{"formula": "CaGeO3 perovskite", "sg": "Pnma", "case": "Cl_O center, site 4c at 0.49 0.25 0.57", "xc": "r²SCAN with HSE06 band edges", "transition level above valence band (+1/0) [eV]": 3.86, "transition level below conduction band (+1/0) [eV]": 0.02}